Formula & Space group & System & Functional & Remark & Result \\
\hline
trigonal AlB₃N₄ & P3m1 & -1% biaxial strain in the (11-20) plane & HSE & - & calculated smallest direct gap 6.449 eV \\
cubic YPtBi & F4̄3m & - & GGA-PBEsol & without LO-TO splitting & highest zone-center phonon 164 cm-1 \\